PBEsol run on TiNi2Pb [Fm-3m] finished: C44 = 48.85 GPa, Poisson's ratio from the Hill-averaged bulk and shear moduli = 0.430
PET-OMat-S (machine-learned potential) run on V4CrMn [P4/mmm] finished: C44 = 38.75 GPa, Poisson's ratio from the Hill-averaged bulk and shear moduli = 0.369, longitudinal sound speed in the polycrystalline material = 6.421 km/s, aggregate shear-wave velocity VS = 2.927 km/s, ΘD (elastic) = 422.9 K
PET-MAD-S 1.6 (machine-learned potential) run on Ti4S7Te [R3m] finished: C44 = 29.01 GPa, Poisson's ratio from the Hill-averaged bulk and shear moduli = 0.275, longitudinal sound speed in the polycrystalline material = 4.783 km/s, aggregate shear-wave velocity VS = 2.664 km/s, ΘD (elastic) = 321.8 K
PET-OMat-S (machine-learned potential) run on TiIrNiGe [I-4m2] finished: C44 = 60.09 GPa, Poisson's ratio from the Hill-averaged bulk and shear moduli = 0.377
MACE-MPA-0 (machine-learned potential) run on NbGe2 [I4/mmm] finished: C44 = 97.36 GPa, Poisson's ratio from the Hill-averaged bulk and shear moduli = 0.267, longitudinal sound speed in the polycrystalline material = 5.903 km/s, aggregate shear-wave velocity VS = 3.327 km/s, ΘD (elastic) = 431.1 K
SG4 run on Ga4In2PSb5 [P3m1] finished: C44 = 22.36 GPa, Poisson's ratio from the Hill-averaged bulk and shear moduli = 0.288, empirically estimated Vickers hardness = 3.748 GPa, longitudinal sound speed in the polycrystalline material = 3.893 km/s, aggregate shear-wave velocity VS = 2.126 km/s, ΘD (elastic) = 229.9 K
PET-OMat-S (machine-learned potential) run on LiAgGa2S4 [I-42m] finished: C44 = 27.42 GPa, highest Gamma-point phonon wavenumber of the calculated cell = 378.3 cm-1, Poisson's ratio from the Hill-averaged bulk and shear moduli = 0.304, longitudinal sound speed in the polycrystalline material = 4.716 km/s, aggregate shear-wave velocity VS = 2.502 km/s, ΘD (elastic) = 301.2 K
PET-OMat-S (machine-learned potential) run on InGa3BAs5 [R3m] finished: C44 = 32.19 GPa, Poisson's ratio from the Hill-averaged bulk and shear moduli = 0.263, empirically estimated Vickers hardness = 5.291 GPa, longitudinal sound speed in the polycrystalline material = 4.602 km/s, aggregate shear-wave velocity VS = 2.610 km/s, ΘD (elastic) = 304.2 K
PET-MAD-S 1.6 (machine-learned potential) run on YRh2Sn [I4/mmm] (remark: doubtful: it relaxed to a cell whose proportions differ from the given one's by over 8%) finished: C44 = 57.80 GPa, Poisson's ratio from the Hill-averaged bulk and shear moduli = 0.412, longitudinal sound speed in the polycrystalline material = 4.340 km/s, aggregate shear-wave velocity VS = 1.681 km/s, ΘD (elastic) = 216.2 K
SevenNet-0 (machine-learned potential) run on ReAlSn [I4mm] finished: C44 = 19.96 GPa, Poisson's ratio from the Hill-averaged bulk and shear moduli = 0.403, longitudinal sound speed in the polycrystalline material = 3.629 km/s, aggregate shear-wave velocity VS = 1.465 km/s, ΘD (elastic) = 193.6 K
SevenNet-0 (machine-learned potential) run on Na6AgAuO2 [P-6m2] finished: C44 = 3.09 GPa, Poisson's ratio from the Hill-averaged bulk and shear moduli = 0.322, longitudinal sound speed in the polycrystalline material = 2.791 km/s, aggregate shear-wave velocity VS = 1.430 km/s, ΘD (elastic) = 164.4 K
MACE-MPA-0 (machine-learned potential) run on Ti2PtCuIn2 [P-6m2] finished: C44 = 25.13 GPa, Poisson's ratio from the Hill-averaged bulk and shear moduli = 0.354, longitudinal sound speed in the polycrystalline material = 4.116 km/s, aggregate shear-wave velocity VS = 1.957 km/s, ΘD (elastic) = 254.1 K
PBEsol run on In2Ga2AlSb5 [I-4m2] finished: C44 = 32.44 GPa, Poisson's ratio from the Hill-averaged bulk and shear moduli = 0.274, empirically estimated Vickers hardness = 3.843 GPa, longitudinal sound speed in the polycrystalline material = 3.895 km/s, aggregate shear-wave velocity VS = 2.174 km/s, ΘD (elastic) = 229.4 K
PET-OMat-S (machine-learned potential) run on BaSrPdMg [R3m] finished: C44 = 8.18 GPa, Poisson's ratio from the Hill-averaged bulk and shear moduli = 0.345, longitudinal sound speed in the polycrystalline material = 3.056 km/s, aggregate shear-wave velocity VS = 1.487 km/s, ΘD (elastic) = 146.9 K
r2SCAN run on chalcopyrite CuGaSe2 [I-42d] finished: C44 = 43.92 GPa, Poisson's ratio from the Hill-averaged bulk and shear moduli = 0.299, longitudinal sound speed in the polycrystalline material = 4.517 km/s, aggregate shear-wave velocity VS = 2.419 km/s, ΘD (elastic) = 287.8 K [lab value: Debye temperature 262 K (extrapolated to 0 K)]
PBEsol run on NbMn4Al [F-43m] finished: C44 = 89.06 GPa, highest spin moment of any atom = 0.616 Bohr magnetons, Poisson's ratio from the Hill-averaged bulk and shear moduli = 0.345, longitudinal sound speed in the polycrystalline material = 6.641 km/s, aggregate shear-wave velocity VS = 3.227 km/s, ΘD (elastic) = 468.3 K
SevenNet-l3i5 (machine-learned potential) run on Ti6WMoC4 [R3m] finished: C44 = 68.20 GPa, Poisson's ratio from the Hill-averaged bulk and shear moduli = 0.323, longitudinal sound speed in the polycrystalline material = 6.408 km/s, aggregate shear-wave velocity VS = 3.274 km/s, ΘD (elastic) = 465.6 K
PBEsol run on CaTl2SnSe4 [I-42m] finished: C44 = -1.11 GPa
PET-OMAD-S (machine-learned potential) run on MgCd4Se5 [I-4m2] finished: C44 = 20.66 GPa, Poisson's ratio from the Hill-averaged bulk and shear moduli = 0.371, longitudinal sound speed in the polycrystalline material = 3.627 km/s, aggregate shear-wave velocity VS = 1.641 km/s, ΘD (elastic) = 182.0 K
PET-MAD-S 1.6 (machine-learned potential) run on MgAg2GeSe4 [I-4] finished: C44 = 17.09 GPa, Poisson's ratio from the Hill-averaged bulk and shear moduli = 0.372, longitudinal sound speed in the polycrystalline material = 3.577 km/s, aggregate shear-wave velocity VS = 1.612 km/s, ΘD (elastic) = 183.2 K
SevenNet-l3i5+D3(BJ) (machine-learned potential) run on AcCuSeO6 [P312] finished: C44 = 55.78 GPa, Poisson's ratio from the Hill-averaged bulk and shear moduli = 0.357, longitudinal sound speed in the polycrystalline material = 5.418 km/s, aggregate shear-wave velocity VS = 2.557 km/s, ΘD (elastic) = 366.9 K
PET-OMat-S (machine-learned potential) run on Be4ZnSe5 [R3m] finished: C44 = 39.62 GPa, Poisson's ratio from the Hill-averaged bulk and shear moduli = 0.229, longitudinal sound speed in the polycrystalline material = 5.390 km/s, aggregate shear-wave velocity VS = 3.196 km/s, ΘD (elastic) = 397.9 K
MACE-MPA-0 (machine-learned potential) run on SnHfO3 [R3m] finished: C44 = 47.12 GPa, Poisson's ratio from the Hill-averaged bulk and shear moduli = 0.311, longitudinal sound speed in the polycrystalline material = 5.062 km/s, aggregate shear-wave velocity VS = 2.653 km/s, ΘD (elastic) = 359.1 K
Stillinger-Weber (force field) run on Zn3S2Te [I-4m2] finished: C44 = 26.60 GPa, Poisson's ratio from the Hill-averaged bulk and shear moduli = 0.354, longitudinal sound speed in the polycrystalline material = 5.228 km/s, aggregate shear-wave velocity VS = 2.483 km/s, ΘD (elastic) = 293.3 K